DFT results

MoN (space group F-43m) by HSE06 (remark: doubtful: it includes the strain energy of another functional's geometry) → total energy with respect to the P63/mmc structure 482.7 meV/atom
tetragonal ZnAc<sub>2</sub>O<sub>4</sub> (space group I4/mmm), (001) in-plane biaxial strain of +1% by r²SCAN → atomic volume 15 Å³ per atom